{"compound": "BaCoTaO₅", "space_group": "C2/c", "method": "DFT (r2SCAN)", "computed HOMO-LUMO energy gap ΔE_HL [eV]": 0.282}
{"compound": "InAlN₂", "space_group": "Cm", "system": "neutral In vacancy (site 3 of 3), simulation box of 32 atoms", "method": "DFT (LDA)", "computed HOMO-LUMO energy gap ΔE_HL [eV]": 0.000}
{"compound": "scheelite-type ScVO4", "space_group": "I41/a", "system": "neutral O vacancy, 24-atom cell", "method": "hybrid DFT (HSE06)", "computed HOMO-LUMO energy gap ΔE_HL [eV]": 2.510, "cell spin magnetic moment [Bohr magnetons]": 2, "largest single-site spin moment (m_max) [Bohr magnetons]": 0.825}
{"compound": "Pb₂SSe", "space_group": "Cmmm", "system": "Sn replacing Pb (next to 2 S and 4 Se), 6.25% Sn substitution", "method": "DFT-PBEsol", "computed HOMO-LUMO energy gap ΔE_HL [eV]": 0.000}
{"compound": "Sn5Ge4Si3", "space_group": "P3m1", "system": "Al substituting for Ge (next to 1 Ge and 3 Sn), 1 in 12", "method": "optB86b-vdW", "computed HOMO-LUMO energy gap ΔE_HL [eV]": 0.000}
{"compound": "Ge₂Si", "space_group": "C2", "system": "neutral Ge vacancy (site 4 of 4), simulation box of 24 atoms", "method": "GFN1-xTB (tight binding)", "computed HOMO-LUMO energy gap ΔE_HL [eV]": 0.000}
{"compound": "pyrochlore gadolinium titanate", "system": "Eu replacing Gd, 1 out of 8", "method": "HSEsol", "computed HOMO-LUMO energy gap ΔE_HL [eV]": 3.353, "cell spin magnetic moment [Bohr magnetons]": 55, "largest single-site spin moment (m_max) [Bohr magnetons]": 6.902}
{"compound": "Pb₂SnS₂Se", "space_group": "P-3m1", "system": "Sb replacing Se, 1 out of 4", "method": "hybrid DFT (HSE06)", "computed HOMO-LUMO energy gap ΔE_HL [eV]": 0.000}
{"compound": "In2Ga4As5Sb", "space_group": "Pm", "method": "hybrid DFT (HSE06)", "computed HOMO-LUMO energy gap ΔE_HL [eV]": 0.089}
{"compound": "GaBAs2", "space_group": "P3m1", "method": "DFT (LDA)", "computed HOMO-LUMO energy gap ΔE_HL [eV]": 0.176}
{"compound": "Ga₂Al₂As₃Sb", "space_group": "P3m1", "method": "vdW-DF-cx", "computed HOMO-LUMO energy gap ΔE_HL [eV]": 0.000}
{"compound": "Zn4NiP7", "space_group": "P1", "system": "close pair", "method": "DFT (r2SCAN)", "computed HOMO-LUMO energy gap ΔE_HL [eV]": 0.000}
{"compound": "chalcopyrite copper gallium sulfide", "system": "Te replacing Cu, 1 out of 8", "method": "DD-RSH-CAM", "computed HOMO-LUMO energy gap ΔE_HL [eV]": 1.935, "cell spin magnetic moment [Bohr magnetons]": 1, "largest single-site spin moment (m_max) [Bohr magnetons]": 0.534}
{"compound": "cadmium tin arsenide", "space_group": "P-4m2", "system": "neutral Cd vacancy, simulation box of 32 atoms", "method": "r²SCAN+D3(BJ)", "computed HOMO-LUMO energy gap ΔE_HL [eV]": 0.000}
{"compound": "chalcopyrite silver indium selenide", "space_group": "I-42d", "system": "Si replacing In, 1 out of 10", "method": "DFT-PBEsol", "computed HOMO-LUMO energy gap ΔE_HL [eV]": 0.000}
{"compound": "MgHfPt₂Sb₂", "space_group": "Fdd2", "method": "hybrid DFT (HSE06)", "computed HOMO-LUMO energy gap ΔE_HL [eV]": 0.182}
{"compound": "Ga₃AlN₂P₂", "space_group": "P1", "system": "neutral P vacancy (site 4 of 4), simulation box of 32 atoms", "method": "DFT (r2SCAN)", "computed HOMO-LUMO energy gap ΔE_HL [eV]": 0.000}
{"compound": "rhombohedral barium bismuthate", "system": "Al replacing Bi (site 1 of 2), 1 out of 8", "method": "vdW-DF-cx", "computed HOMO-LUMO energy gap ΔE_HL [eV]": 0.000}
{"compound": "Mo₃S₂Se₄", "system": "neutral Mo vacancy (next to 1 S and 5 Se) in a sheet, simulation box of 27 atoms", "method": "DFT (LDA)", "computed HOMO-LUMO energy gap ΔE_HL [eV]": 0.219}
{"compound": "antiperovskite Ca3SnO", "space_group": "Pm-3m", "system": "Na substituting for Ca, 16.7% Na", "method": "hybrid DFT (HSE06)", "computed HOMO-LUMO energy gap ΔE_HL [eV]": 0.000}
{"compound": "In4Al3P2As5", "space_group": "Cm", "system": "neutral Al vacancy (next to 1 As and 3 P), 56-atom cell", "method": "DFT-PBEsol", "computed HOMO-LUMO energy gap ΔE_HL [eV]": 0.000}
{"compound": "ZrPdGe", "space_group": "Pnma", "method": "r²SCAN+rVV10", "computed HOMO-LUMO energy gap ΔE_HL [eV]": 0.000}
{"compound": "In2GaPAs2", "space_group": "Pm", "method": "vdW-DF2", "computed HOMO-LUMO energy gap ΔE_HL [eV]": 0.020}
{"compound": "CaPdBN", "space_group": "P4/nmm", "method": "WC", "computed HOMO-LUMO energy gap ΔE_HL [eV]": 0.000}